Calculated properties

PBEsol on r2SCAN+rVV10 geometries predicts that Y/Ta-substituted SrZrO3 in the perovskite structure (1 Zr-site Y and 1 Zr-site Ta per 8 f.u.) (lowest-energy configuration found, zero stress, space group P-1, pseudocubic axes with a ≤ b ≤ c) (remark: not checked against measurements) has a mean Born effective charge of Ta along a of 7.15 e, a mean Born effective charge of Ta along b of 7.09 e, a mean Born effective charge of Ta along c of 6.63 e, a mean Born effective charge of Y along a of 4.42 e, a mean Born effective charge of Y along b of 4.49 e and a mean Born effective charge of Y along c of 4.39 e.